Simulation summary

According to r2SCAN+U, the (21-31) face of MnAs2O6 in P-31m, trigonal has a specific surface energy of 1.16 J/m^2.